{"compound": "Al substituting for Ge or Si at the PtSi(110)/Si0.5Ge0.5(111) interface", "system": "1.25×10¹⁴ per cm²", "method": "r²SCAN", "remark": "an idealized interface; this method failed its lab check", "ΔE (substituting for Ge in bulk Si0.5Ge0.5, relative to the main interface site) [eV]": 1.62, "ΔE (substituting for Si in bulk Si0.5Ge0.5, relative to the main interface site) [eV]": 1.59, "energy change on moving the dopant from the main interface site to the Si site in the sixth atomic layer on the Si0.5Ge0.5 side [eV]": 1.57, "relative energy ΔE at the substitutional Si site in the third atomic layer of Si0.5Ge0.5 (main interface site taken as zero) [eV]": 1.46, "relative energy E_rel at the silicon site in the 1st atomic plane of Si0.5Ge0.5 (main interface site taken as zero) [eV]": 1.26, "relative energy ΔE at the substitutional Si site in the third atomic layer of PtSi (main interface site taken as zero) [eV]": 0.03}
{"compound": "Si(001)/CoSi2(001) heterointerface having a half plane of Co atoms, with As atoms occupying Si sites", "system": "1.69×10¹⁴ per cm²", "method": "r²SCAN", "remark": "a nearly equal site gives another shift; the contact is strongly strained; an idealized interface; this method failed its lab check", "ΔE (substituting for Si in bulk CoSi2, relative to the main interface site) [eV]": 0.96}
{"compound": "Cu as an interstitial at the interface of Ge on Si0.25Ge0.75(001)", "system": "1.59×10¹⁴ per cm²", "method": "r²SCAN", "remark": "another sort of site lies lower; the alloy is an ordered stand-in", "ΔE (main interface site → interstitial site in Ge interior) [eV]": 0.16, "ΔE vs. main interface site (Ge site, Ge interior) [eV]": -0.55}
{"compound": "NiSi(100)/Si(111) junction with Zr replacing Ni at the interface", "system": "1.3×10¹⁴ per cm²", "method": "r²SCAN", "remark": "another sort of site lies lower; the contact is strongly strained; an idealized interface; this method failed its lab check", "ΔE (main interface site → interstitial site in Si interior) [eV]": 2.39, "relative energy E_rel at the nickel site in the 1st atomic plane of NiSi (main interface site taken as zero) [eV]": 0.49, "site energy when replacing silicon in the second atomic layer of NiSi, with the main interface site taken as zero [eV]": -0.55, "relative energy for Ni-site substitution in the fourth NiSi atomic layer (main interface site = 0) [eV]": 0.00, "ΔE (substituting for Ni in bulk NiSi, relative to the main interface site) [eV]": 1.24, "ΔE (substituting for Si in bulk NiSi, relative to the main interface site) [eV]": 0.82}
{"compound": "N in place of Ge or Si at the interface of Ge on Si0.25Ge0.75(001)", "system": "1.59×10¹⁴ per cm²", "method": "r²SCAN", "remark": "another sort of site lies lower; the alloy is an ordered stand-in", "ΔE (substituting for Ge in bulk Si0.25Ge0.75, relative to the main interface site) [eV]": 0.01, "ΔE (substituting for Si in bulk Si0.25Ge0.75, relative to the main interface site) [eV]": 0.10, "E(interstitial in Si0.25Ge0.75 bulk) − E(main interface site) [eV]": -1.23, "energy change on moving the dopant from the main interface site to the Ge site in the sixth atomic layer on the Si0.25Ge0.75 side [eV]": 0.02, "relative energy ΔE at the substitutional Ge site in the third atomic layer of Si0.25Ge0.75 (main interface site taken as zero) [eV]": 0.03, "interstitial site energy at the interface, referenced to the main interface site [eV]": -1.20}
{"compound": "substitutional Al on the Si site at the MoSi2(001)/Si(110) interface", "system": "1.59×10¹⁴ per cm²", "method": "r²SCAN", "remark": "the contact is strongly strained; an idealized interface; this method failed its lab check", "ΔE (substituting for Si in bulk MoSi2, relative to the main interface site) [eV]": 0.50}
{"compound": "interfacial Ga occupying an Ge-or-Si site in the CoSi2(001)/Si0.5Ge0.5(001) contact", "system": "1.62×10¹⁴ per cm²", "method": "HSE", "remark": "another sort of site lies lower; the contact is strongly strained; an idealized interface; the same calculation in r2SCAN failed its lab check", "ΔE (substituting for Si in bulk Si0.5Ge0.5, relative to the main interface site) [eV]": 0.56, "relative energy ΔE at the substitutional Si site in the third atomic layer of Si0.5Ge0.5 (main interface site taken as zero) [eV]": 0.36, "site energy when replacing silicon in the second atomic layer of CoSi2, with the main interface site taken as zero [eV]": 0.00, "ΔE (substituting for Si in bulk CoSi2, relative to the main interface site) [eV]": 0.55}
{"compound": "Zr_Ga substitutional defect at the interface between Pt(110) and β-Ga2O3(100)", "system": "1.89×10¹⁴ per cm²", "method": "r²SCAN", "remark": "a lone dopant may differ; an idealized interface; this method failed its lab check on Si and Ge", "−E_seg for a dopant on the Ga site in bulk β-Ga2O3, with E_seg = E(main interface site) − E(bulk) [eV]": 1.64, "ΔE of the dopant on an Ga site, atomic layer 6 of β-Ga2O3 (main interface site = 0) [eV]": 1.37, "layer-resolved substitution energy for Ga in atomic layer 4 of β-phase Ga2O3, with the main interface site as energy zero [eV]": 1.23, "ΔE(X_Ga, 1st atomic layer of β-Ga2O3) vs. main interface site [eV]": 0.00}
{"compound": "substitutional N on the Si site at the Ti5Si3(10-11)/Si(001) interface", "system": "1.69×10¹⁴ per cm²", "method": "HSE", "remark": "another sort of site lies lower; the contact is strongly strained; an idealized interface; the same calculation in r2SCAN failed its lab check", "ΔE vs. main interface site (Si site, Si interior) [eV]": 4.57, "energy for Si-site substitution in the third atomic layer of Si with respect to the main interfacial site [eV]": 3.07, "relative energy of the impurity substituting for Si at the interface, referenced to the main interface site [eV]": 0.00, "ΔE (substituting for Si in bulk Ti5Si3, relative to the main interface site) [eV]": 3.83}
{"compound": "NiSi(010)/Si(001) junction with Co replacing Ni at the interface", "system": "1.69×10¹⁴ per cm²", "method": "HSE", "remark": "an idealized interface; the same calculation in r2SCAN failed its lab check", "site energy when replacing nickel in the second atomic layer of NiSi, with the main interface site taken as zero [eV]": 0.04, "relative energy ΔE at the substitutional Ni site in the third atomic layer of NiSi (main interface site taken as zero) [eV]": 0.00, "ΔE (substituting for Ni in bulk NiSi, relative to the main interface site) [eV]": 0.09}
{"compound": "N in place of As at the interface of AlAs on GaAs(001)", "system": "1.56×10¹⁴ per cm²", "method": "HSE", "ΔE (substituting for As in bulk GaAs, relative to the main interface site) [eV]": 1.21, "site energy when replacing arsenic in the second atomic layer of AlAs, with the main interface site taken as zero [eV]": 0.00, "ΔE (substituting for As in bulk AlAs, relative to the main interface site) [eV]": 0.02}
{"compound": "substitutional Se on the Si site at the Er3Si5(11-21)/Si(001) interface", "system": "1.69×10¹⁴ per cm²", "method": "HSE", "remark": "another sort of site lies lower; a lone dopant may differ; an idealized interface; the same calculation in r2SCAN failed its lab check", "ΔE vs. main interface site (Si site, Si interior) [eV]": 2.76, "energy for Si-site substitution in the third atomic layer of Si with respect to the main interfacial site [eV]": 1.84, "relative energy E_rel at the silicon site in the 1st atomic plane of Er3Si5 (main interface site taken as zero) [eV]": 0.00, "interstitial site energy at the interface, referenced to the main interface site [eV]": -0.12, "ΔE (substituting for Si in bulk Er3Si5, relative to the main interface site) [eV]": 0.16}
{"compound": "Ge substituting for Ga at the Pt(001)/GaAs(001) interface", "system": "1.56×10¹⁴ per cm²", "method": "HSE", "remark": "an idealized interface; the same calculation in r2SCAN failed its lab check on Si and Ge", "ΔE (substituting for Ga in bulk GaAs, relative to the main interface site) [eV]": 1.32, "relative energy ΔE at the substitutional Ga site in the third atomic layer of GaAs (main interface site taken as zero) [eV]": 0.33, "relative energy E_rel at the gallium site in the 1st atomic plane of GaAs (main interface site taken as zero) [eV]": 0.00}
{"compound": "sulfur replacing silicon at the sevenfold interface between CoSi2(001) and Si(001)", "system": "1.69×10¹⁴ per cm²", "method": "r²SCAN", "remark": "another sort of site lies lower; the contact is strongly strained; a lone dopant may differ; an idealized interface; this method failed its lab check", "ΔE vs. main interface site (Si site, Si interior) [eV]": 1.12, "E(Si site, 7th Si atomic layer) − E(main interface site) [eV]": 1.02, "energy for Si-site substitution in the third atomic layer of Si with respect to the main interfacial site [eV]": 0.30, "energy change on moving the impurity from the main interface site to a substitutional site in the first silicon atomic layer [eV]": 0.00, "interstitial site energy at the interface, referenced to the main interface site [eV]": -0.29, "relative energy E_rel at the cobalt site in the 1st atomic plane of CoSi2 (main interface site taken as zero) [eV]": -0.04}
{"compound": "hydrogen in an interstitial site at the Si(110)/SiO2 interface, abrupt-interface model", "system": "1.59×10¹⁴ per cm²", "method": "HSE", "remark": "another sort of site lies lower; a nearly equal site gives another shift; energies inside the oxide are probably several eV too high; an idealized interface; this method failed its lab check", "ΔE (main interface site → interstitial site in Si interior) [eV]": 0.23, "interstitial site energy at the interface, referenced to the main interface site [eV]": 0.00, "relative energy of the impurity substituting for O at the interface, referenced to the main interface site [eV]": -1.37, "E(interstitial in SiO2 bulk) − E(main interface site) [eV]": 0.78}
{"compound": "Si→Bi substitution at the CoSi2/Si(111) interface (type B)", "system": "1.95×10¹⁴ per cm²", "method": "HSE", "remark": "the contact is strongly strained; an idealized interface; the same calculation in r2SCAN failed its lab check", "ΔE vs. main interface site (Si site, Si interior) [eV]": 0.97, "energy for Si-site substitution in the third atomic layer of Si with respect to the main interfacial site [eV]": 0.69, "ΔE (substituting for Si in Si atomic layer 2, relative to the main interface site) [eV]": 0.00, "ΔE (substituting for Si in bulk CoSi2, relative to the main interface site) [eV]": 1.91}
{"compound": "interfacial O interstitial, NiGe(010) on Ge(001)", "system": "1.55×10¹⁴ per cm²", "method": "r²SCAN", "remark": "another sort of site lies lower; an idealized interface; this method failed its lab check", "ΔE (main interface site → interstitial site in Ge interior) [eV]": 0.43, "interstitial site energy at the interface, referenced to the main interface site [eV]": 0.00, "relative energy E_rel at the germanium site in the 1st atomic plane of NiGe (main interface site taken as zero) [eV]": -0.30, "E(interstitial in NiGe bulk) − E(main interface site) [eV]": 1.63, "ΔE (substituting for Ni in bulk NiGe, relative to the main interface site) [eV]": 1.05}
{"compound": "Se substituting for Ge or Si at the NiSi0.5Ge0.5(10-1)/Si0.5Ge0.5(111) interface", "system": "1.88×10¹⁴ per cm²", "method": "r²SCAN", "remark": "an idealized interface; this method failed its lab check", "relative energy of the impurity substituting for Si at the interface, referenced to the main interface site [eV]": 0.63, "ΔE (substituting for Ge in bulk NiSi0.5Ge0.5, relative to the main interface site) [eV]": 1.69}
{"compound": "Tl in place of Ge or Si at the interface of Si0.5Ge0.5 on Si(110)", "system": "1.19×10¹⁴ per cm²", "method": "HSE", "remark": "the alloy is an ordered stand-in", "ΔE vs. main interface site (Si site, Si interior) [eV]": 0.25, "site energy when replacing silicon in the second atomic layer of Si0.5Ge0.5, with the main interface site taken as zero [eV]": 0.00, "site energy when replacing germanium in the second atomic layer of Si0.5Ge0.5, with the main interface site taken as zero [eV]": 0.05, "ΔE (substituting for Si in bulk Si0.5Ge0.5, relative to the main interface site) [eV]": -0.02}
{"compound": "HfN(111)/GaN(0001) interface with S substituted for N", "system": "2.85×10¹⁴ per cm²", "method": "HSE", "remark": "a lone dopant may differ; an idealized interface; the same calculation in r2SCAN failed its lab check on Si and Ge", "ΔE (substituting for N in bulk GaN, relative to the main interface site) [eV]": 1.09, "relative energy for N-site substitution in the fourth GaN atomic layer (main interface site = 0) [eV]": 0.62, "site energy when replacing nitrogen in the second atomic layer of GaN, with the main interface site taken as zero [eV]": 0.11, "relative energy E_rel at the nitrogen site in the 1st atomic plane of HfN (main interface site taken as zero) [eV]": 0.00, "ΔE (substituting for N in bulk HfN, relative to the main interface site) [eV]": 1.15}
{"compound": "PtSi(001)/Si(001) interface with Al substituted for Si", "system": "0.84×10¹⁴ per cm²", "method": "HSE", "remark": "an idealized interface; the same calculation in r2SCAN failed its lab check", "ΔE vs. main interface site (Si site, Si interior) [eV]": 2.23, "energy for Si-site substitution in the third atomic layer of Si with respect to the main interfacial site [eV]": 1.70, "relative energy for Si-site substitution in the fourth PtSi atomic layer (main interface site = 0) [eV]": -0.01, "ΔE (substituting for Si in bulk PtSi, relative to the main interface site) [eV]": -0.18}
{"compound": "Si in place of Ge at the interface of NiGe(212) on Ge(001)", "system": "1.55×10¹⁴ per cm²", "method": "HSE", "remark": "the contact is strongly strained; an idealized interface; the same calculation in r2SCAN failed its lab check", "ΔE vs. main interface site (Ge site, Ge interior) [eV]": 0.34, "energy for Ge-site substitution in the third atomic layer of Ge with respect to the main interfacial site [eV]": 0.33, "site energy when replacing germanium in the second atomic layer of NiGe, with the main interface site taken as zero [eV]": 0.00, "ΔE (substituting for Ge in bulk NiGe, relative to the main interface site) [eV]": 0.05}
{"compound": "interfacial As-site Te in the Al0.5Ga0.5As/GaAs(001) heterostructure", "system": "1.56×10¹⁴ per cm²", "method": "HSE", "ΔE (substituting for As in bulk GaAs, relative to the main interface site) [eV]": -0.01, "relative energy ΔE at the substitutional As site in the third atomic layer of GaAs (main interface site taken as zero) [eV]": 0.00, "relative energy E_rel at the arsenic site in the 1st atomic plane of GaAs (main interface site taken as zero) [eV]": 0.01, "ΔE (substituting for As in bulk Al0.5Ga0.5As, relative to the main interface site) [eV]": -0.01}
{"compound": "S in place of Si at the interface of SiO2 on Si(001), model with a dimer", "system": "1.69×10¹⁴ per cm²", "method": "HSE", "remark": "another sort of site lies lower; energies inside the oxide are probably several eV too high; a lone dopant may differ; an idealized interface; this method failed its lab check", "ΔE vs. main interface site (Si site, Si interior) [eV]": 1.13, "ΔE (substituting for Si in Si atomic layer 2, relative to the main interface site) [eV]": 0.00, "relative energy of the impurity substituting for O at the interface, referenced to the main interface site [eV]": -1.66, "ΔE (substituting for Si in bulk SiO2, relative to the main interface site) [eV]": 8.23}